Simulation summary

We ran r2SCAN meta-GGA on In1 Ir8 (I4/mmm) and found that its ħω_p (intraband, unscreened) is 4.26 eV, its minimum unscreened ħω_p over polarizations is 3.85 eV, its plasmonic FOM (−Re ε/Im ε) at 633 nm is 0.42, its solar absorptance of an opaque sample is 27 %, its light transmittance τ$_{v}$ of a 10 nm layer is 13 % and its spectral width of the hyperbolic regime is 0.00 eV. When Ca1 Ce1 Na2 Se4 (P2/m) is calculated with r2SCAN+rVV10, the bulk modulus divided by modulus of rigidity is 1.65, the longitudinal elastic wave velocity (v$_{l}$) is 4.02 km/s, the transverse wave speed c$_{T}$ is 2.33 km/s, the average acoustic velocity is 2.58 km/s, the T$_{D}$ is 260 K and the lower limit of lattice thermal conductivity is 0.55 W m⁻¹ K⁻¹. When La6IrPt5 (C2/m) is calculated with r2SCAN meta-GGA, the number of electrons in occupied 5d states per La atom is 2.0, the centroid of the occupied La 5d PDOS (E$_{F}$ = 0) is -2.85 eV, the number of electrons in occupied 4f states per La atom is 0.2, the centroid of the occupied La 4f PDOS (E$_{F}$ = 0) is -2.41 eV, the number of electrons in occupied 5d states per Ir atom is 8.1 and the centroid of the occupied Ir 5d PDOS (E$_{F}$ = 0) is -2.26 eV. We ran r2SCAN meta-GGA on Y4P2SeS (P2/m) and found that its CIELAB lightness L* is 43, its a* (CIELAB colour) is -10, its yellowness (b*) is -20 and its CIELAB chroma C* is 23. We ran r2SCAN meta-GGA on Ge3 Li2 Lu3 (Cmcm) and found that its ΔE$_{f}$ is -0.7 eV per atom. We ran r2SCAN meta-GGA on Al3 Au1 Ni4 (P4/mmm) and found that its compression modulus is 180 GPa. When BaPtCuAl (R3m) is calculated with r2SCAN meta-GGA, the σ$_{abs}$/V for a small spherical nanoparticle in water at λ = 400–700 nm is 31 μm²/μm³ and the σ$_{abs}$/V for a small spherical nanoparticle in water at λ = 700–1350 nm is 6.1 μm²/μm³. We ran r2SCAN meta-GGA on Sr2AuZn2 (Amm2) and found that its number of electrons in occupied 5d states per Au atom is 9.8, its centroid of the occupied Au 5d PDOS (E$_{F}$ = 0) is -4.86 eV, its number of electrons in occupied 3d states per Zn atom is 10 and its centroid of the occupied Zn 3d PDOS (E$_{F}$ = 0) is -7.40 eV. We ran HSE06 hybrid DFT on P6 Sr3 Tm2 U1 (C2/m) (remark: 4f levels left out) and found that its calculated smallest valence-to-conduction band separation at the same k-point is 1.43 eV, its calculated E$_{g}$^SOC is 1.22 eV and its calculated E$_{g}$^dir (with SOC) is 1.25 eV. We ran r2SCAN meta-GGA on Cu4 F12 Li3 (Im$\bar{3}$) and found that its average QTAIM charge of Li is 0.93 e, its average QTAIM charge of Cu is 1.53 e and its average QTAIM charge of F is -0.74 e. We ran r2SCAN meta-GGA on Ga1 Ir2 Sr2 Zn1 (Ibam) and found that its spectral width of the hyperbolic regime is 0.00 eV and its average interband dielectric loss factor ε″ over the 800–2500 nm band is 30. When cadmium metasilicate (CdSiO$_{3}$) (P2$_{1}$/c) is calculated with r2SCAN meta-GGA, the effective mass of holes at an angle of 15° to [101] is 7.9 m_e, the effective mass of holes at an angle of 26° to [10$\bar{1}$] is 14 m_e and the m$_{h}$* along b is 16 m_e. When Mn1 Pu2 Te6 Tl3 (C2/m) is calculated with r2SCAN+rVV10, the site-resolved magnetic moment (Mn) is 4.36 μB and the site-resolved magnetic moment (Pu) is 4.91 μB. When Ac1 Al1 O5 Sr2 (I4/mcm) is calculated with r2SCAN meta-GGA, the calculated band gap is 4.8 eV. When Ca3PdSn5 (P-62m) is calculated with r2SCAN meta-GGA, the magnitude of C$_{Q}$(Pd) is 10.1 MHz and the highest nuclear quadrupole resonance frequency of palladium is 3.03 MHz. When Au11 Pt1 Sr1 (C2/m) is calculated with r2SCAN meta-GGA, the average volume of strontium atoms by Bader partitioning is 18.0 Å^3, the average volume of platinum atoms by Bader partitioning is 18.1 Å^3 and the average volume of gold atoms by Bader partitioning is 19.4 Å^3.